DFT results

Nb10Si6C (space group P-31m), neutral Si vacancy, 34-atom cell, from the pure elements | DFT (PBEsol) | ΔE_f: 3.71 eV
S3Sc4Se (space group Cmmm, No. 65), neutral Se vacancy defect, 32-atom cell, from the pure elements | PET-OMAD-S (machine-learned potential) | ΔE_f: 3.52 eV
Ni2AuCu intermetallic (space group I-4m2, No. 119), neutral antisite Au on the Ni sublattice (site 1 of 2), 32-atom cell, from the pure elements | SevenNet-0 (machine-learned potential) | ΔE_f: 0.29 eV
SrFeRhAs2 (strontium iron rhodium arsenide) (space group I-4m2, No. 119), neutral antisite As on the Fe sublattice, 25-atom cell, from the pure elements | r2SCAN meta-GGA | ΔE_f: 1.10 eV
La9In3N2 (lanthanum indium nitride) (space group P-3m1, No. 164), neutral La self-interstitial, 28-atom cell, from the pure elements | r2SCAN meta-GGA | ΔE_f: 2.64 eV
BeCu2Cl4 (beryllium copper chloride) (space group I-42m, No. 121), neutral Be vacancy defect, 35-atom cell, from the pure elements | PET-OMat-S (machine-learned potential) | ΔE_f: 2.69 eV
InAl3As4 (indium aluminum arsenide) (space group P-4m2, No. 115), neutral Al vacancy defect (site 1 of 3), 32-atom cell, from the pure elements | r2SCAN+D3(BJ)-ATM (remark: doubtful: it includes the strain energy of another functional's geometry) | ΔE_f: 4.44 eV
TiGa6 intermetallic (space group P63/mmc, No. 194), neutral antisite Ga on the Ti sublattice, 28-atom cell, Ga-rich | SevenNet-0 (machine-learned potential) | ΔE_f: 0.70 eV